gallium(III) nitride, pair made of Li incorporated on the Ga sublattice and Mn incorporated on the Ga sublattice (Li(Ga)–Mn(Ga)), charge -2, Cs symmetry, local vibrational mode: the 7th highest of 8, in a phonon gap / r²SCAN / kinetic energy distribution (KED) fraction for the Li atom in the defect 0.35 / mode kinetic energy fraction on N at 2.03 Å from the defect's Li 0.19 / mode KE fraction on one nearby Ga 0.07 / mode kinetic energy fraction on N at 2.01 Å from the defect Li atom (higher value of 2 such neighbors) 0.06 / kinetic energy distribution (KED) fraction for the more weakly contributing of 2 N atoms located 2.01 Å from the defect Li 0.06 / polar angle θ of the displacement relative to c (defect Li) 14 degrees